Compound  System  Method  Y(central)–O(leaving) Wiberg index  IAO-derived charge of the yttrium center [e]  IAO atomic charge on the departing O atom [e]
second transition state in the aqueous cleavage of the Y-O bond of YCl2(H2O)-OY(OH)2(H2O) (a cluster model of Y2O3) by H2O2 (keeping its O-O bond)  3 further explicit waters, etchant at 1 mol/L, a path on which the metal first binds the new group; at this point: H transfer  ωB97M-V/SMD//B3LYP-D4  0.43  1.20  -0.83
first intermediate in the aqueous cleavage of the Y-O bond of Y(OH)2(H2O)-OY(OH)2(H2O) (a cluster model of Y2O3) by H2O2 (keeping its O-O bond)  3 further explicit waters, etchant at 1 mol/L, a path on which the metal first binds the new group; at this point: with the bond whole and a new group other than water on the metal  ωB97M-V/SMD//B3LYP-D4  0.44  1.46  -0.85
initial intermediate in aqueous-phase Y–O bond breaking by HF in the YF<sub>2</sub>(H<sub>2</sub>O)–OY(OH)<sub>2</sub>(H<sub>2</sub>O) cluster model of Y<sub>2</sub>O<sub>3</sub>  3 further explicit waters, etchant at 1 mol/L, a path on which the metal first binds the new group; at this point: with the bond whole and a new group other than water on the metal  ωB97M-V/SMD//B3LYP-D4  0.47  1.58  -0.84
TS2 for cleavage of the Y–O bond of the Y<sub>2</sub>O<sub>3</sub> model cluster Y(OH)F(H<sub>2</sub>O)-OY(OH)<sub>2</sub>(H<sub>2</sub>O) by HF in water  3 further explicit waters, etchant at 1 mol/L, a path on which the metal first binds the new group; at this point: 2 H transfers  ωB97M-V/SMD//B3LYP-D4  0.21  1.51  -0.69
third TS of the aqueous YCl<sub>2</sub>(H<sub>2</sub>O)-OY(OH)<sub>2</sub>(H<sub>2</sub>O) + H<sub>3</sub>PO<sub>4</sub> reaction (Y-O bond-breaking pathway, cluster model of Y<sub>2</sub>O<sub>3</sub>)  3 further explicit waters, etchant at 1 mol/L, a path on which the metal first binds the new group; at this point: Y-O breaks  ωB97M-V/SMD//B3LYP-D4  0.08  1.26  -0.69
TS2 for cleavage of the Y–O bond of the Y<sub>2</sub>O<sub>3</sub> model cluster YF<sub>2</sub>(H<sub>2</sub>O)-OY(OH)<sub>2</sub>(H<sub>2</sub>O) by HF in water  3 further explicit waters, etchant at 1 mol/L, a path on which the metal first binds the new group; at this point: 2 H transfers  ωB97M-V/SMD//B3LYP-D4  0.21  1.51  -0.69
intermediate in the aqueous cleavage of the Y-O bond of Y(OH)F(H2O)-OY(OH)2(H2O) (a cluster model of Y2O3) by H2O2 (keeping its O-O bond)  3 further explicit waters, etchant at 1 mol/L, a path on which the metal first binds the new group; at this point: with the bond whole and a new group other than water on the metal  ωB97M-V/SMD//B3LYP-D4  0.41  1.43  -0.87
second transition state in the aqueous cleavage of the Y-O bond of Y(OH)2(H2O)-OSi(OH)3 (a cluster model of a silicate of Y) by H3PO4  3 further explicit waters, etchant at 1 mol/L, a path on which the metal first binds the new group; at this point: 2 H transfers  ωB97M-V/SMD//B3LYP-D4  0.41  1.43  -0.95
the third intermediate in the aqueous cleavage of the Y-O bond of Y(OH)F(H2O)-OY(OH)2(H2O) (a cluster model of Y2O3) by H3PO4  3 further explicit waters, etchant at 1 mol/L, a path on which the metal first binds the new group; at this point: with the bond whole and a new group other than water on the metal  ωB97M-V/SMD//B3LYP-D4  0.20  1.43  -0.68